Computed values

Within TASK, N-decorated O vacancy near the interface of amorphous Al2O3 on amorphous InGa3Zn2O8 (5.2 Å into the amorphous Al2O3 from interface 1) (remark: one site in one model; the same calculation in HSE06 missed its lab check) is found to have a (+3/+2) charge transition level above the a-InGa3Zn2O8 VBM of 1.00 eV, a (+2/+1) charge transition level above the a-InGa3Zn2O8 VBM of 0.68 eV, a (+2/0) charge transition level above the a-InGa3Zn2O8 VBM of 0.59 eV, a (+1/0) charge transition level above the a-InGa3Zn2O8 VBM of 0.50 eV and a (0/-1) charge transition level above the a-InGa3Zn2O8 VBM of 1.47 eV.
defect complex of Al_Ga and H near the interface of amorphous HfO2 on amorphous InGa3Zn2O8 (1.1 Å into the amorphous InGa3Zn2O8 from interface 1) was studied in r2SCAN (remark: one site in one model; one charge is only metastable; the same calculation in HSE06 missed its lab check), where its (+1/-1) charge transition level above the a-InGa3Zn2O8 VBM equals 3.15 eV.